Calculated properties

amorphous InGaZnO4, O atom (bonded to 2 In and 1 Ga; 3.11 Å from the defect) at an O vacancy (charge +2; the missing O was bonded to 1 In, 2 Ga and 1 Zn; nearest metals Ga at 2.2 Å, Ga at 2.2 Å, In at 2.3 Å, Zn at 2.7 Å and In at 3.3 Å); LAK on r2SCAN geometries (remark: such values missed their lab check; a learned potential made the glass); ¹⁷O C_Q: 5.35 MHz